GGA-PBEsol gives RbMgBi (P4/nmm, no. 129) a Debye characteristic temperature from elastic data of 160.0 K. GGA-PBEsol gives beta-Si$_3$N$_4$ (+2% (10$\bar{1}$0) biaxial strain) a conduction-band effective mass of 0.50 m₀. In the lab, Si3N4 (amorphous) shows an electron mass of 0.5 m_e (film, approximate value). LDA predicts that KBaZrNbO$_6$ (F$\bar{4}$3m, no. 216) (using the KBaTiNbO$_6$ cell parameters) has a calculated E$_g$^dir of 2.391 eV. GGA-PBEsol gives RuCoNi2Si8 (Cm) (+3% uniaxial strain along [100], other dimensions held) an average distance from each atom to its closest neighbor of 2.338 Å, a shortest Co–neighbor distance in the first coordination shell of 2.309 Å and a first-shell Co bond distance (max.) of 2.351 Å.